Hf3ZrSi4 in No. 6, +2.4% biaxial strain in the (001) plane, other dimensions held
functional: GGA-PBE
density of states within about 0.2 eV of the Fermi level: 0.242 states/eV per atom
energy relative to the unstrained cell: 20.61 meV/atom
mean in-plane stress, positive in tension: 7.567 GPa

Bi2SbTe3 in No. 164, -2.4% biaxial strain in the (0001) plane
functional: r2SCAN+rVV10
remark: doubtful
density of states within about 0.2 eV of the Fermi level: 0.733 states/eV per atom